KNaNbO6Ta in Pmmm, No. 47 was studied in rSCAN (remark: doubtful: it includes the strain energy of another functional's geometry), where its KNaNb2O6–KNaTa2O6 mixing energy (P4/mmm endmembers as reference) equals 0.353 meV/atom.